First-principles data

## SrCH₂O₃Cl in C2/m, No. 12
DFT (PBEsol) results
mean separation ⟨d⟩ between strontium and its 6 closest neighbors: 2.586 angstrom